Simulation summary

ωB97M-V//ωB97X-D3(BJ) predicts that the gas-phase dissociative ionization e⁻ + SbCl2(NiPr2) → SbCl(NiPr2) + Cl⁺ + 2 e⁻ (remark: not checked against measurements) has a thermochemical threshold energy at 0 K of 16.50 eV.

r2SCAN + T-matrix and Boltzmann transport predicts that W on C's site in 4H-SiC (P63mc) (4H polytype, hexagonal (h) C site, charge +2, W relaxed off the site, like an interstitial beside a vacancy, no free-carrier scattering, 1e20 defects/cm³) (remark: this method missed its lab check on dopants that give free carriers; the defect's scattering is probably a little low) has a mean phonon-defect scattering rate from the force-constant change alone (2 THz) of 0.91 ns⁻¹, a mean phonon-defect scattering rate from the force-constant change alone (3 THz) of 6.5 ns⁻¹, a mean phonon-defect scattering rate from the force-constant change alone (4 THz) of 60 ns⁻¹, a mean phonon-defect scattering rate from the force-constant change alone (6 THz) of 95 ns⁻¹, a mean phonon-defect scattering rate from the force-constant change alone (8 THz) of 200 ns⁻¹ and a mean phonon-defect scattering rate from the force-constant change alone (12 THz) of 200 ns⁻¹.